Computed values

At the r2SCAN meta-GGA level, migration of the fluorine interstitial in Ti2AlC (P63/mmc, hexagonal) (at the highest saddle for diffusion within the (001) plane, F next to 1 Al and 1 Ti, host Al displaced off the lattice sites) shows a d_min(F-Al) of 1.78 Å, a d_min(F-Ti) of 1.97 Å, a d(F–V_Al) with the vacancy at the nearest ideal Al site of 1.05 Å and a fluorine hopping distance of 1.95 Å.